{"formula": "Cu2GeSe4Sr", "sg": "P3221, trigonal", "xc": "DFT-r2SCAN", "optical absorption threshold at 10 per micron [eV]": 1.698, "R at 589 nm [%]": 31.10, "RI at 589 nm": 2.975, "RI at 193 nm": 2.174, "absorption index k at 193 nm": 1.833}
{"formula": "CO2", "sg": "P42/mnm", "case": "at 4 GPa", "xc": "rVV10", "remark": "doubtful: two programs disagree under rVV10", "theoretical lowest direct bandgap [eV]": 7.061}
{"formula": "VPd7", "sg": "I4/mmm", "case": "+3% biaxial strain in the (110) plane, other dimensions held", "xc": "DFT-r2SCAN", "total energy per atom referenced to zero strain [meV atom⁻¹]": 33.03, "mean in-plane stress σ∥ (positive = tensile) [GPa]": 11.05}
{"formula": "CSe2", "sg": "P42/mnm, tetragonal", "case": "at 3 GPa", "xc": "HSE06+D3", "volume [Å³/atom]": 24.8}
{"formula": "Ge", "sg": "P43212, tetragonal", "case": "(100)-plane biaxial strain: +3%", "xc": "DFT (LDA)", "median optical transition energy E_med [eV]": 1.883, "total energy per atom referenced to zero strain [meV atom⁻¹]": 15.23, "mean in-plane stress σ∥ (positive = tensile) [GPa]": 3.836}
{"formula": "CoSi2V5", "sg": "P-4m2, tetragonal", "case": "+2.4% strain applied along the [110] axis", "xc": "MACE-MPA-0 (machine-learned potential)", "total energy per atom referenced to zero strain [meV atom⁻¹]": 5.363, "uniaxial stress (tension positive) [GPa]": 5.753}
{"formula": "Au4YZnZr2", "sg": "R-3m, rhombohedral", "case": "cell parameters taken from YZr2Rh4Zn", "xc": "DFT (LDA)", "mean density of states in a window of roughly ±0.2 eV centred on EF [states/eV per atom]": 0.625}
{"formula": "NdOS2Sc", "sg": "P4/nmm, tetragonal", "xc": "MACE-MPA-0 (machine-learned potential)", "elastic tensor component C44 [GPa]": 29.68, "Poisson's ratio νH in the Hill approximation": 0.284, "longitudinal wave velocity of the polycrystalline aggregate [km/s]": 5.447, "transverse acoustic velocity vT in polycrystalline form [km/s]": 2.992, "Debye temperature from elastic constants [K]": 366.2}
{"formula": "ordered Sn0.5Ge0.5AlP2", "sg": "Fmm2, orthorhombic", "xc": "DFT-PBEsol", "volume [Å³/atom]": 20.7}
{"formula": "Lu3O", "sg": "P63/mcm, hexagonal", "case": "(10-10)-plane biaxial strain: +0.8%", "xc": "PET-OMat-S (machine-learned potential)", "total energy per atom referenced to zero strain [meV atom⁻¹]": 1.120, "mean in-plane stress σ∥ (positive = tensile) [GPa]": 1.004}
{"formula": "B20 GeRu", "sg": "P213, cubic", "case": "+1.5% uniaxial deformation along [001], cell otherwise fixed", "xc": "DFT-PBEsol", "optical absorption threshold at 10 per micron [eV]": 0.320, "R at 589 nm [%]": 52.95, "RI at 589 nm": 4.269, "absorption index k at 589 nm": 2.920, "RI at 193 nm": 2.196, "absorption index k at 193 nm": 2.922}
{"formula": "Ge11Si", "sg": "C222, orthorhombic", "xc": "GFN1-xTB (tight binding)", "remark": "without LO-TO splitting", "highest optical phonon frequency at Γ [cm⁻¹]": 304}
{"formula": "C14 TaCo2", "sg": "P63/mmc", "case": "+1.5% uniaxial strain along [11-20]", "xc": "DFT (LDA)", "mean density of states in a window of roughly ±0.4 eV centred on EF [states/eV per atom]": 1.439}
{"formula": "Au5Ta", "sg": "Cmmm, orthorhombic", "xc": "DFT-PBEsol", "K0 [GPa]": 185}
{"formula": "O6Pb2RuTa", "sg": "P4/mmm, tetragonal", "xc": "DFT-PBEsol", "theoretical VBM–CBM gap [eV]": 0.00}
{"formula": "AlGaInS6Sc", "sg": "R3, rhombohedral", "xc": "DFT-r2SCAN", "volume [Å³/atom]": 19.8}